- metal-to-metal interface of fcc Ir(111) with an interfacial B dose of 6.9 × 10¹⁴ at/cm², sequence given from the bottom, parallel close-packed rows, twinned leads: r²SCAN (remark: an idealized interface) net Bader charge per unit area of the B 2.7 e/nm²
- the CsCl-type NiAl(110) / 6.9 B atoms per nm² / CsCl-type NiAl(110) junction, listed from the bottom up, close-packed rows parallel: r²SCAN (remark: an idealized interface; a lower structure may exist) net Bader charge per unit area of the B -4.6 e/nm²
- 12.3 B atoms per nm² between two hcp Ru(0001) crystals, bottom-to-top order, close-packed directions parallel: r²SCAN (remark: an idealized interface) net Bader charge per unit area of the B -0.1 e/nm²
- W/B/W sandwich with bcc (110) leads and an B coverage of 3.5 atoms/nm², bottom-to-top order, close-packed directions parallel: r²SCAN (remark: an idealized interface) net Bader charge per unit area of the B -2.7 e/nm²